Crystal	Symmetry	Theory	Remark	ΔH_f [eV atom⁻¹]
Ca₃AsIBr₂	P4/mmm, tetragonal	rMS-RPBEl	-	-1.7
Cu₂ZnSiS₂Te₂	Fmm2, orthorhombic	PET-MAD-S 1.6+D3(BJ) (machine-learned potential)	-	-0.4
HfNbSe₂Te₂	P3̄m1, trigonal	r2SCAN+rVV10	doubtful: it includes the strain energy of another functional's geometry	-0.9
CaSc₂TiO₆	R3, rhombohedral	MACE-MPA-0 (machine-learned potential)	-	-3.4
Au2AlBSe4	I-4	r2SCAN meta-GGA	-	-0.3
SrZnO₂	R3̄m, rhombohedral	SevenNet-0 (machine-learned potential)	-	-2.0
Zr₂AlSi₂	C2/c, monoclinic	DFT-LDA	doubtful: it includes the strain energy of another functional's geometry	-0.8
Rh5Pt	Cmmm	SevenNet-0 (machine-learned potential)	-	0.0
MgZrPdAg	F-43m	DFT-LDA	-	-0.4
LiGeP	P3m1, trigonal	r2SCAN meta-GGA	-	-0.3
TaAu₅	C2/m, monoclinic	DFT (PBEsol)	-	0.0
Pt₂Pd₂Mg	Immm, orthorhombic	PET-OMat-S (machine-learned potential)	-	-0.4